Computed values

Crystal  Space group  Functional  Volume [A^3/atom]
LiInHfO4  No. 74  DFT-r2SCAN  12.9